Simulation summary

Calculations on neutral phosphorus on the sulfur site (site 1 of 3) in Li3PS4 in Pmn2_1, No. 31 (32-atom cell) with PBEsol yield a total spin moment per cell of 1 μ_B and a maximum local spin moment of 0.274 μ_B.
With SCAN, we obtain for a neutral Mg-on-Sn antisite in MgIn2SnO6 in R3 (40-atom cell) a total spin moment per cell of 2 μ_B and a maximum local spin moment of 0.266 μ_B.
Calculations on a neutral vacancy on the palladium sublattice (site 5 of 5) in MnPd14Ga in P4/mmm, No. 123 (32-atom cell) with HSE12s (remark: doubtful) yield a total spin moment per cell of 16.12 μ_B.
Calculations on bromine substituting for sulfur (site 7 of 12) in GeS2 in Pc, No. 7 (1 in 24) with r2SCAN (remark: doubtful) yield a total spin moment per cell of 1 μ_B.
With PBEsol, we obtain for a neutral vacancy on the strontium sublattice in Sr2FeAlO6 in P4/mmm, No. 123 (40-atom cell) (remark: doubtful) a total spin moment per cell of 14.82 μ_B.
With HSE06, we obtain for phosphorus substituting for selenium (next to 1 Cr and 2 V) in V3CrSe8 in R-3m, No. 166 (1 in 16) a total spin moment per cell of 11.57 μ_B and a maximum local spin moment of 2.969 μ_B.
With r2SCAN, we obtain for a neutral vacancy on the chlorine sublattice (site 1 of 2) in KLaIn2Cl6 in R3, No. 146 (30-atom cell) a total spin moment per cell of 1 μ_B and a maximum local spin moment of 0.153 μ_B.
With r2SCAN, we obtain for silicon substituting for oxygen in NaCl-type BaO (3.7% Si) a total spin moment per cell of 2 μ_B.
With r²SCAN+SOC, we obtain for europium substituting for gallium in NaCl-type GaN (1 in 27) a total spin moment per cell of 5.979 μ_B, a maximum local spin moment of 5.954 μ_B and a maximum absolute m_orb over all atomic sites of 0.669 μ_B.
Calculations on a neutral vacancy on the tellurium sublattice in a sheet of ZrTe (36-atom cell) with r²SCAN+D3(BJ)-ATM (remark: doubtful) yield a total spin moment per cell of 0.000 μ_B.
With r2SCAN, we obtain for a substitutional chlorine dopant in cubic diamond (C) (1 in 54) (remark: doubtful: the moment doesn't fit the electron count, so bands are partly filled on this k-mesh) a total spin moment per cell of 2.333 μ_B and a maximum local spin moment of 0.293 μ_B.
With PBEsol+SOC, we obtain for nitrogen substituting for sulfur (next to 6 Sr) in Sr3CaS4 in P4/mmm, No. 123 (1 in 16) a total spin moment per cell of 1.011 μ_B, a maximum local spin moment of 0.536 μ_B and a maximum absolute m_orb over all atomic sites of 0.003 μ_B.
Calculations on germanium substituting for phosphorus (next to 4 Al) in In3Al3N4P2 in P1, No. 1 (1 in 4) with LDA (remark: doubtful) yield a total spin moment per cell of 0.196 μ_B and a maximum local spin moment of 0.084 μ_B.
With LDA, we obtain for a neutral vacancy on the lithium sublattice (site 3 of 5) in Li8TeSe3O16 in P2, No. 3 (28-atom cell) a total spin moment per cell of 1 μ_B.
With LDA, we obtain for magnesium substituting for sodium in NaLiBa2H6 in P4/mmm, No. 123 (1 in 4) (remark: doubtful) a total spin moment per cell of 0.242 μ_B and a maximum local spin moment of 0.004 μ_B.
With PBEsol, we obtain for Ta substituting for W (site 2 of 3) in W3Se2Te4 in P3m1 (1 in 12) (remark: doubtful) a total spin moment per cell of 0.000 μ_B and a maximum local spin moment of 0.000 μ_B.